Calculated properties

[PBE0-D3(BJ)/SMD//B3LYP-D4] the aqueous cleavage of the Ta-O bond of TaO(OH)2-OTaO(OH)2 (a cluster model of Ta2O5) by water (helped by NH3), 3 further explicit waters, etchant at 1 mol/L, hydrolysis (remark: this method missed its lab check; rough, as its top isn't a saddle; the metal has fewer neighbors than in many solids, so may react far more easily than its film; the metal may hold too few waters; ωB97M-V's barriers on metals are below measured ones; forms with a further bridge, which can be much lower, were left out): Gibbs energy barrier at 25 °C (largest rise from the reactants or any minimum reached first) = 55.8 kJ/mol, log10 of the Eyring rate per bond in s⁻¹ (25 °C, 1 mol/L of etchant) = 3.0
[LAK on r2SCAN geometries] InGaZnO4 (R3m) with [Sn_Ga] = 7.7×10²⁰ cm⁻³ (6.25% of all Ga sites), ordered uncharged dopants in a crystal with separate gallium and zinc layers, r2SCAN-optimized lattice of the undoped material, spin-orbit effects ignored (remark: not checked against measurements): Fermi level above the conduction band edge (undoped host with as many electrons in jellium) = 0.973 eV
[rev-vdW-DF2] Cl_Ni in NiAl(110) (Al/Ni-terminated, site depth 0.2 Å), chlorine relaxes away from the ideal site: height of Cl above the clean surface's top atoms = 1.58 Å, displacement of Cl from the lattice site = 2.36 Å, distance from Cl to the nearest Al = 2.29 Å, distance from Cl to the nearest Ni = 2.38 Å, Bader charge of Cl = -0.74 e, largest displacement of a host atom = 0.12 Å
[a collision-limit estimate on r2SCAN-D4//PBE0-D3(BJ)] gas-phase reaction Ir(acac)3 → Ir(acac)2 + acac, acac: acetylacetonato (remark: not checked against measurements): log10 of an upper bound on the high-pressure rate constant in s⁻¹ (200 °C) = -12.6, log10 of an upper bound on the high-pressure rate constant in s⁻¹ (300 °C) = -6.4, log10 of an upper bound on the high-pressure rate constant in s⁻¹ (400 °C) = -2.2
[CCSD(T) with measured sublimation enthalpies] reaction Ru(cod)(CO)3(g) + 2 chd(g) → Ru(s) + 10/3 C6H6(g) + 3 CO(g) + 4 H2(g), chd: 1,3-cyclohexadiene, cod: 1,5-cyclooctadiene: reaction enthalpy at 298 K = 1.24 eV
[LAK on r2SCAN geometries] a-InGaZnO (In:Ga:Zn = 3:1:2), In atom (neighbours O at 2.08, 2.10, 2.13, 2.21, 2.35 and 2.56 Å; nearest metal Zn at 3.08 Å; 3.9 Å from the defect) at interstitial H (charge 0; as H on metal; nearest metals Zn at 1.7 Å, Zn at 1.9 Å, Zn at 2.7 Å, In at 3.0 Å and Zn at 3.1 Å) (remark: a learned potential made the glass; the structure isn't a minimum in HSE06; this form is never the stable one in HSE06): net s spin on the atom (in its PAW sphere) = 0.002 electrons, net p spin on the atom (in its PAW sphere) = 0.004 electrons, net d spin on the atom (in its PAW sphere) = 0.002 electrons
[PBEsol ΔSCF on r2SCAN+rVV10 geometries] Ir(111)-(2×2) with 0.25 ML of O in fcc sites, surface Ir atom (bonded to 9 Ir, and to Cl of the adsorbate; 1.2 Å below the adsorbate-free surface's top heavy atom) beside intact adsorbed Si2Cl6, 0.98 nm⁻² coverage (remark: its lab check passed, but had no case like this; at best metastable, as a reacted form is lower): core-level Ir 4f7/2 binding energy (from the Fermi level, calibrated to one measured line) = 60.25 eV, core-level Ir 4f7/2 binding-energy shift (relative to the substrate's own line) = -0.56 eV
[r²SCAN] a-InGaZnO (In:Ga:Zn = 10:1:1), In atom (with a share of the trapped electrons; neighbours O at 2.03, 2.15, 2.16 and 2.29 Å; nearest metal In at 3.01 Å; 1.93 Å from the defect) at an O vacancy (charge 0; the missing O was bonded to 4 In; nearest metals In at 1.9 Å, In at 2.1 Å, In at 2.3 Å, In at 2.3 Å and In at 3.4 Å) (remark: such values missed their lab check, which had only other elements; a learned potential made the glass): quadrupole coupling C_Q of ¹¹⁵In = -162 MHz, field-gradient asymmetry η = 0.60
[ωB97M-V/SMD//B3LYP-D4] the aqueous cleavage of the Al-N bond of Al(OH)2(H2O)-NHAl(OH)2(H2O) (a cluster model of AlN) by HCl, 3 further explicit waters, etchant at 1 mol/L, its parts already together, a path on which the metal first binds the new group (remark: this method missed its lab check; includes the metal's uptake of water; the metal may hold too few waters; forms with a further bridge, which can be much lower, were left out): Gibbs energy of the reactant complex relative to the separated reactants (25 °C) = -37.0 kJ/mol, Gibbs energy of the first transition state relative to the separated reactants (Al-Cl forms, 25 °C) = -8.8 kJ/mol, Gibbs energy of the intermediate relative to the separated reactants (with the bond whole and a new group other than water on the metal, 25 °C) = -20.0 kJ/mol, Gibbs energy of the second transition state relative to the separated reactants (Al-N breaks, 25 °C) = 17.0 kJ/mol, Gibbs energy of the product complex relative to the separated reactants (25 °C) = -61.8 kJ/mol
[r²SCAN] a-InGaZnO (In:Ga:Zn = 2:1:1), Ga atom (neighbours O at 1.83, 1.87 and 1.95 Å; H at 1.53 Å; nearest metal Zn at 2.78 Å; 1.53 Å from the defect) at an O vacancy holding one H (charge -1; as H on metal; the missing O was bonded to 1 Ga and 2 Zn; nearest metals Zn at 1.6 Å, Ga at 1.6 Å, Zn at 2.2 Å, Zn at 2.6 Å and In at 3.3 Å) (remark: not checked against measurements; a learned potential made the glass; the structure isn't a minimum in HSE06; it may ionize in a larger cell; metals trap two of the electrons, and in HSE06 such forms are almost never as stable as charge +1; without the cell's charged background, about 0.2 eV higher per unit of positive charge; with the core hole its sign may differ): initial-state Ga 1s binding-energy shift (relative to its element's mean in the defect-free film) = 0.33 eV, initial-state Ga 1s binding-energy shift (relative to the same atom without the defect) = 0.11 eV
[rev-vdW-DF2] CF3CO on Rh(111) with 4.0 preadsorbed CO per nm², 1.01 nm² of surface per periodic cell: net Bader charge on the adsorbate = -0.47 e, work function change on adsorption = 0.09 eV, highest harmonic wavenumber of the adsorbate = 1230 cm-1
[r2SCAN on PBEsol geometries] Cu [Fm-3m], Cu-site Ni impurity at the edge dislocation (b = 1/2⟨110⟩), b = 1/2⟨110⟩, line direction ⟨112⟩, slip plane (111), defect spacing of 8.7 Å along the line (remark: this method missed its lab check): binding energy to the dislocation (positive if they attract) = 0.03 eV
[B2GP-PLYP-D3(BJ)//ωB97X-D3(BJ)] gas-phase dissociative ionization e⁻ + SiCl2(py) → SiCl(py) + Cl⁺ + 2 e⁻, py: pyridine (remark: not checked against measurements): thermochemical threshold energy at 0 K = 17.08 eV
[CCSD(T)//ωB97X-D3(BJ)] the gas-phase dissociative electron attachment e⁻ + GaCl3(NH3) → GaCl2(NH3) + Cl⁻ (remark: not checked against measurements): thermochemical threshold energy at 0 K = 1.01 eV
[LAK on r2SCAN geometries] InGaZnO4 with an amorphous structure, H atom (of a hydroxyl; nearest O at 0.981 and 1.98 Å; its O has Ga at 1.95 Å (which has 4 O), Ga at 2.07 Å (5 O), In at 2.53 Å (6 O)) at interstitial H (charge -1; as a hydroxyl; nearest metals Ga at 2.5 Å, Ga at 2.5 Å, Zn at 2.6 Å, Zn at 3.0 Å and In at 3.3 Å) (remark: such values missed their lab check, which had only other elements; a learned potential made the glass; it may ionize in a larger cell; metals trap two of the electrons, and in HSE06 such forms are almost never as stable as charge +1; includes a lasting rearrangement of the glass): quadrupole coupling C_Q of ²H = 0.250 MHz, field-gradient asymmetry η = 0.10
[PBE0-D4//rev-vdW-DF2] solid-state Ga(C2H7N)H3 whose C2H7N unit is written CNC in SMILES, C2/c phase, molecular solid, 4 formula units in each primitive cell (remark: the same calculation in rev-vdW-DF2 missed its lab check on differences between like compounds): static sublimation energy (no vibrations) = 78.6 kJ/mol, sublimation enthalpy at 298 K = 74.0 kJ/mol, D4 dispersion part of the static sublimation energy = 50.7 kJ/mol